DFT results

According to r2SCAN meta-GGA, Cr2Co in I4/mmm, tetragonal has an electronic DOS in a window of about ±0.4 eV centered on the Fermi energy of 0.799 states/eV per atom.
At the PET-MAD-S 1.6 (machine-learned potential) level, Ta2NbW2Mo2 in Amm2, orthorhombic shows a cell volume per atom of 16.7 Å³/atom.